First-principles data

| formula | space group | system | functional | remark | result | experimental value |
|---|---|---|---|---|---|---|
| Ag2LiMg3 | #123 | - | SevenNet-0 (machine-learned potential) | - | lowest optical phonon at the zone centre (negative if imaginary) 59.44 cm⁻¹ | - |
| sinoite (disilicon dinitride oxide) | - | [100], [010] shear strain component = +1.2% | HSE06+BSE | - | refractive index at 589 nm with excitons 1.881 | unstrained Si2N2O (sinoite, Cmc21): refractive index 1.74 (at 589 nm, least principal value) |
| Sr6SnSiO2 | P4/mmm | on the lattice of Ca6SnSiO2 | r2SCAN | - | mean distance to the nearest neighbour 2.577 Å; mean distance from the Sr site to its 2 nearest neighbours 2.384 Å | - |
| Ga5In2PSb6 | #160 | +3.6% [0001] uniaxial strain | r2SCAN | - | volume 30.0 Å³ per atom | - |
| Ru3Mo | #25 | +2% [010] uniaxial strain | PET-OMat-S (machine-learned potential) | - | energy relative to the unstrained cell 6.807 meV/atom; uniaxial stress, positive in tension 7.650 GPa | - |
| ZnHF | Pmn21 | - | LAK | - | onset of strong absorption (10 per μm) 4.012 eV; reflectance at 589 nm 10.92 %; refractive index at 589 nm 1.987; extinction coefficient at 589 nm 0.000; refractive index at 193 nm 1.734; extinction coefficient at 193 nm 0.684 | - |
| Ni3CoPd2Ir2Si4 | #42 | C2 ordering | r2SCAN | - | volume 12.3 Å³ per atom | - |
| Ga2Mn5Ge | #119 | (001) in-plane biaxial strain of +2% | PBEsol | not the ground state; doubtful | net moment 0.00 μB per atom | - |